Calculated properties

Within GGA-PBEsol, the ScLa2Te2S2(100) surface (I4/mmm, tetragonal) (d_slab = 4.8 Å) is found to have a γ_surf of 0.50 J m⁻².